r²SCAN on r²SCAN+rVV10 geometries gives the reaction Al-N + NH3 → Al-NH2 + H-N of one molecule with one Al-N bond in a-Al3O3N (at a 1.91 Å scissile bond chosen as representative, where the attacked aluminum has 1 O and 3 N ligands and the leaving nitrogen binds 4 Al, its other bonds at 87°, 113° and 114° to this one) (remark: not checked against measurements; a learned potential made the glass; other bonds change too; the search is unsure in glasses with a metal) an energy of the pre-reaction complex relative to the gas-phase molecule and the bare glass of 2.19 eV.

r²SCAN on r²SCAN+rVV10 geometries predicts that the reaction Si-C + HBr → Si-Br + H-C of one molecule with one Si-C bond in amorphous silicon oxycarbide with 9% C and no H (modelled as Si42C10O64) (at one 1.88 Å bond picked for a low transition state, with the attacked Si bonded to 2 O and 2 C, and the leaving C to 4 Si at angles of 87°, 109° and 139° to the bond) (remark: not checked against measurements; the glass is a bond-switching model) has an energy of the pre-reaction complex relative to the gas-phase molecule and the bare glass of -0.17 eV.

r²SCAN on r²SCAN+rVV10 geometries predicts that the reaction Hf-O + H2 → Hf-H + H-O of one molecule with one Hf-O bond in amorphous HfAl2O5 (at one 2.11 Å bond picked as typical, with the attacked Hf bonded to 8 O, and the leaving O to 2 Al and 1 Hf at angles of 106° and 113° to the bond) (remark: not checked against measurements; a learned potential made the glass; other bonds change too; the search is unsure in glasses with a metal) has an energy of the pre-reaction complex relative to the gas-phase molecule and the bare glass of 1.53 eV.

rev-vdW-DF2 on r²SCAN+rVV10 geometries gives the reaction Si-CH3 + HBr → Si-Br + CH4 of one molecule with one Si-CH3 bond in organosilicate glass (SiCOH) in porous form (methyl:Si = 2:3, cell formula Si27C18O45H54) (attack at the Si of one SiO3C1 unit, 1.84 Å bond taken as typical, leaving C attached to 3 H and 1 Si at 110°, 110° and 112° to this bond) (remark: not checked against measurements; the glass is a bond-switching model) an energy of the pre-reaction complex relative to the gas-phase molecule and the bare glass of -0.30 eV.

PBE0-D3(BJ) on r²SCAN+rVV10 geometries gives the reaction Sr-O + H2 → Sr-H + H-O of one molecule with one Sr-O bond in a-SrTiO3 (reacting bond 2.47 Å, picked for a low product, attacked Sr CN(O) = 8, leaving O CN = 1 Ti + 2 Sr, angles to the bond 102°/117°) (remark: not checked against measurements; a learned potential made the glass; other bonds change too; the search is unsure in glasses with a metal) an energy of the pre-reaction complex relative to the gas-phase molecule and the bare glass of 0.20 eV.

PBE0-D3(BJ) on r²SCAN+rVV10 geometries gives the reaction Si-O + NH3 → Si-NH2 + H-O of one molecule with one Si-O bond in B-doped silica glass with B/Si = 4/15 (simulated as Si30B8O72) (single typical site: bond length 1.61 Å, Si under attack with 4 O neighbors, departing O with 2 Si neighbors and a bond angle of 153°) (remark: not checked against measurements; the glass is a bond-switching model; other bonds change too) an energy of the pre-reaction complex relative to the gas-phase molecule and the bare glass of -0.68 eV.

r²SCAN+rVV10 predicts that the reaction Si-O + HBr → Si-Br + H-O of one molecule with one Si-O bond in amorphous SiOCN with 11% H (modelled as Si40O40N18C10H14) (at one 1.63 Å bond picked for a low transition state, with the attacked Si bonded to 4 O, and the leaving O to 2 Si at an angle of 156° to the bond) (remark: not checked against measurements; the glass is a bond-switching model) has an energy of the pre-reaction complex relative to the gas-phase molecule and the bare glass of -0.60 eV.

r²SCAN+rVV10 gives the reaction Si-O + NH3 → Si-NH2 + H-O of one molecule with one Si-O bond in amorphous Hf2Si2O5N2 (at one 1.6 Å bond picked as typical, with the attacked Si bonded to 2 O and 2 N, and the leaving O to 1 Si and 2 Hf at angles of 94° and 154° to the bond) (remark: not checked against measurements; a learned potential made the glass; other bonds change too; the search is unsure in glasses with a metal) an energy of the pre-reaction complex relative to the gas-phase molecule and the bare glass of 0.13 eV.

r²SCAN+rVV10 gives the reaction Si-O + NH3 → Si-NH2 + H-O of one molecule with one Si-O bond in amorphous SiO2 (low density) (breaking one 1.63 Å bond, chosen for its low saddle-point energy, between an attacked Si with 4 O ligands and a leaving O linking 2 Si at an angle of 125°) (remark: not checked against measurements; the glass is a bond-switching model) an energy of the pre-reaction complex relative to the gas-phase molecule and the bare glass of -0.86 eV.

r²SCAN on r²SCAN+rVV10 geometries predicts that the reaction Se-Se + CH3OH → Se-OCH3 + H-Se of one molecule with one Se-Se bond in a-GeSe2 (at one 2.38 Å bond picked for a low transition state, with the attacked Se bonded to 1 Ge and 1 Se, and the leaving Se to 1 Ge and 1 Se at an angle of 96° to the bond) (remark: not checked against measurements; a learned potential made the glass; counted from a lower form of the glass) has an energy of the pre-reaction complex relative to the gas-phase molecule and the bare glass of -0.33 eV.

r²SCAN on r²SCAN+rVV10 geometries predicts that the reaction Y-O + NH3 → Y-NH2 + H-O of one molecule with one Y-O bond in a-Y2Si2O7 (one selected 2.26 Å bond with a low TS and a low product, the attacked Y bonded to 8 O, the leaving O bonded to 1 Si and 2 Y at 98° and 141° to the bond) (remark: not checked against measurements; a learned potential made the glass; other bonds change too; the search is unsure in glasses with a metal) has an energy of the pre-reaction complex relative to the gas-phase molecule and the bare glass of -0.50 eV.

r²SCAN on r²SCAN+rVV10 geometries predicts that the reaction Si-H + HCl → Si-Cl + H2 of one molecule with one Si-H bond in hydrogenated amorphous silicon, with 10% H (modelled as H12Si108) (at one 1.5 Å bond picked as typical, with the attacked Si bonded to H at 1.50, Si at 2.38, Si at 2.39 and Si at 2.41 Å, and the leaving H to 1 Si) (remark: not checked against measurements; a learned potential made the glass; some cells of the glass have a lower form) has an energy of the pre-reaction complex relative to the gas-phase molecule and the bare glass of 1.08 eV.